Crystal	Space group	System	Theory	Remark	Energy of the overall reaction per atom removed [eV]
Ru(0001) carrying one adatom	-	reaction Ru* + 2 HCOOH(g) → Ru(HCOO)2(g) + H2(g) at the added Ru atom (originally bonded to 3 Ru), surface unit cell of 1.57 nm²	RPBE//r2SCAN+rVV10	not checked against measurements; its electronic state is in doubt	1.69
solid In2O3	Ia-3	etch reaction 1/2 In2O3(s) + 3 HCOOH(g) → In(HCOO)3(g) + 1.5 H2O(g)	r2SCAN+rVV10	-	0.28
fluorinated (0001)-oriented alpha-phase Al2O3, fluorine areal density 15.3×10¹⁴ cm⁻²	-	reaction Al* + 3 F* + 2 SiI4(g) → Al vacancy + AlFI2(g) + 2 SiFI3(g) at a top Al atom (originally bonded to 3 O and 3 F), surface unit cell of 1.37 nm²	rev-vdW-DF2//r2SCAN+rVV10	r2SCAN+rVV10 missed its lab check on which materials etch	3.69
CoCl2(10-14) facet	-	reaction Co* + 2 Cl* + 2 NH3(g) → Co vacancy + CoCl2(NH3)2(g) at a top Co atom (originally bonded to 5 Cl), surface unit cell of 1.49 nm²	rev-vdW-DF2//r2SCAN+rVV10	not checked against measurements; another spin state is close in energy	0.08
CuCl2(001) facet	-	reaction Cu* + 2 Cl* + 2 HI(g) → Cu vacancy + CuI2(g) + 2 HCl(g) at a top Cu atom (originally bonded to 4 Cl), surface unit cell of 1.67 nm²	r2SCAN+rVV10	this method missed its lab check on which materials etch; a lower magnetic state may exist	2.74
NiCl2(10-14) with one added NiCl2 unit	-	reaction Ni* + 2 Cl* + PEt3(g) → NiCl2(PEt3)(g) at the added Ni atom (originally bonded to 4 Cl), 1.44 nm² cell	HSE06-D3(BJ)//r2SCAN+rVV10	not checked against measurements; a structure isn't fully relaxed; another spin state is close in energy	-0.06
bulk InF3	R-3c	etch reaction InF3(s) + 2 H2(g) → InH2F(g) + 2 HF(g)	ωB97M-V//r2SCAN+rVV10	only r2SCAN+rVV10 has a lab check's verdict	3.86
fluorinated β-Ga2O3(010) with 11.6×10¹⁴ F/cm²	-	reaction Ga* + 3 F* + CH3SH(g) → Ga vacancy + GaF2(SCH3)(g) + HF(g) at a top Ga atom (originally bonded to 3 F and 2 O), surface unit cell of 1.37 nm²	RPBE//r2SCAN+rVV10	r2SCAN+rVV10 missed its lab check on which materials etch; the surface is metastable, as it has a lower form	1.93
β-phase ZrF4(100)	-	reaction Zr* + 4 F* + 3 SiH4(g) → Zr vacancy + ZrH3F(g) + 3 SiH3F(g) at a top Zr atom (originally bonded to 6 F), surface unit cell of 1.54 nm²	RPBE//r2SCAN+rVV10	r2SCAN+rVV10 missed its lab check on which materials etch	4.41
bulk GaF3	R-3c	etch reaction GaF3(s) + Hhfac(g) → GaF2(hfac)(g) + HF(g)	ωB97M-V//r2SCAN+rVV10	only r2SCAN+rVV10 has a lab check's verdict	1.92
solid MgF2	P42/mnm	etch reaction MgF2(s) + PMe3(g) → MgF2(PMe3)(g)	ωB97M-V//r2SCAN+rVV10	only r2SCAN+rVV10 has a lab check's verdict	3.17
bulk MgO	Fm-3m	etch reaction MgO(s) + 2 HCl(g) + 2 NH3(g) → MgCl2(NH3)2(g) + H2O(g)	rev-vdW-DF2//r2SCAN+rVV10	only r2SCAN+rVV10 has a lab check's verdict	-0.92
β-ZrF4(100)	-	reaction Zr* + 4 F* + SiH4(g) → Zr vacancy + ZrHF3(g) + SiH3F(g) at a top Zr atom (originally bonded to 6 F), 1.54 nm² cell	r2SCAN+rVV10	this method missed its lab check on which materials etch	4.55
fluorinated (-111) facet of m-HfO2 carrying 18.3 F per square nanometre	-	reaction Hf* + 4 F* + Hacnac(g) → Hf vacancy + HfF3(acnac)(g) + HF(g) (acnac = 4-iminopent-2-en-2-olate) at a top Hf atom (originally bonded to already come out onto the surface, 6.3 Å from its site, and has 6 F), on a reconstructed surface, cell area 1.31 nm²	ωB97M-V//r2SCAN+rVV10	r2SCAN+rVV10 missed its lab check on which materials etch; the surface has many rebuilt forms, and lower ones may exist; the surface is metastable, as it has a lower form	2.64
bulk AlF3	R-3c	etch reaction AlF3(s) + 2 Hacac(g) → AlF(acac)2(g) + 2 HF(g)	rev-vdW-DF2//r2SCAN+rVV10	only r2SCAN+rVV10 has a lab check's verdict	1.96
unmodified (10-10) surface of B4-type (wurtzite) ZnO	-	reaction Zn* + 2 Htfac(g) → Zn vacancy holding 2 H + Zn(tfac)2(g) (tfac = trifluoroacetylacetonate) at a top Zn atom (originally bonded to 3 O), surface unit cell of 1.34 nm²	rev-vdW-DF2//r2SCAN+rVV10	r2SCAN+rVV10 missed its lab check on which materials etch	-0.86
bulk Cu	Fm-3m	etch reaction Cu(s) + 2 Hhfac(g) → Cu(hfac)2(g) + H2(g)	RPBE//r2SCAN+rVV10	only r2SCAN+rVV10 has a lab check's verdict	0.99
bulk HfF4	C2/c	etch reaction HfF4(s) + 3 HBr(g) → HfFBr3(g) + 3 HF(g)	ωB97M-V//r2SCAN+rVV10	only r2SCAN+rVV10 has a lab check's verdict	3.34
solid FeCl2	C2/m	etch reaction FeCl2(s) + 2 PMe3(g) → FeCl2(PMe3)2(g)	HSE06-D3(BJ)//r2SCAN+rVV10	only r2SCAN+rVV10 has a lab check's verdict	-0.37
solid NiO	Fm-3m	etch reaction NiO(s) + 2 Hacnac(g) → Ni(acnac)2(g) + H2O(g) (acnac = 4-iminopent-2-en-2-olate)	rev-vdW-DF2//r2SCAN+rVV10	only r2SCAN+rVV10 has a lab check's verdict	-0.75
solid YF3	Pnma	etch reaction YF3(s) + 3 HCl(g) → YCl3(g) + 3 HF(g)	rev-vdW-DF2//r2SCAN+rVV10	only r2SCAN+rVV10 has a lab check's verdict	4.42
solid ScF3	Pm-3m	etch reaction ScF3(s) + 2 CH3OH(g) → ScF(OCH3)2(g) + 2 HF(g)	RPBE//r2SCAN+rVV10	only r2SCAN+rVV10 has a lab check's verdict	3.58
β-phase PbF2(111)	-	reaction Pb* + 2 F* + Si(CH3)3(OCH3)(g) → Pb vacancy + PbF(OCH3)(g) + SiF(CH3)3(g) at a top Pb atom (originally bonded to 7 F), surface unit cell of 1.35 nm²	r2SCAN+rVV10	this method missed its lab check on which materials etch; the vacancy's form may be peculiar to r2SCAN+rVV10	2.73
amorphous AlOF	-	reaction Al* + 3 F* + 2 Al(CH3)3(g) → Al vacancy + 3 AlF(CH3)2(g) at a top Al atom (originally bonded to 4 F and 2 O), in a rebuilt form of the surface, 1.39 nm² cell	r2SCAN+rVV10	this method missed its lab check on which materials etch; one site of one small amorphous model	5.05
MgCl2(10-14) facet	-	reaction Mg* + 2 Cl* + CH3OH(g) → Mg vacancy + MgCl(OCH3)(g) + HCl(g) at a top Mg atom (originally bonded to 5 Cl), surface unit cell of 1.56 nm²	r2SCAN+rVV10	this method missed its lab check on which materials etch	4.24
bulk-phase Rh	Fm-3m	etch reaction Rh(s) + 2 HCl(g) + 2 PMe3(g) → RhCl2(PMe3)2(g) + H2(g)	r2SCAN+rVV10	-	-1.77
bare monoclinic HfO2(-111)	-	reaction Hf* + 4 CH3COOH(g) → Hf vacancy holding 4 H + Hf(CH3COO)4(g) at a top Hf atom (originally bonded to 6 O), 1.31 nm² cell	rev-vdW-DF2//r2SCAN+rVV10	r2SCAN+rVV10 missed its lab check on which materials etch; the last uptake includes an O atom's return to its site	-1.90
LiF(100) facet	-	reaction Li* + F* + pyridine(g) → Li vacancy + LiF(py)(g) (py = pyridine) at a top Li atom (originally bonded to 5 F), surface unit cell of 1.18 nm²	rev-vdW-DF2//r2SCAN+rVV10	not checked against measurements	2.86
LaCl3(10-10) facet	-	reaction La* + 3 Cl* + CO(g) → La vacancy + LaCl3(CO)(g) at a top La atom (originally bonded to 8 Cl), surface unit cell of 1.96 nm²	HSE06-D3(BJ)//r2SCAN+rVV10	not checked against measurements	4.61